When a surface W atom (bonded to H and 10 W, and to N of the adsorbate; 0.2 Å above the adsorbate-free surface's top heavy atom) beside reacted Ti(NMe2)4 (split into C8H23N4Ti (on W) and H (on W)) on bare W(110) (coverage 0.88 per nm²) is calculated with r2SCAN ΔSCF on r2SCAN+rVV10 geometries (remark: its lab check passed, but had no case like this; other products may be lower), the W 4f7/2 XPS peak position on a Fermi-referenced binding-energy scale calibrated with one measured line is 31.40 eV, the W 4f7/2 BE shift from the substrate signal is 0.01 eV, the W 4f7/2 initial-state shift vs. the substrate line is 0.16 eV and the final-state contribution to the W 4f7/2 core-level shift relative to the substrate peak is -0.15 eV.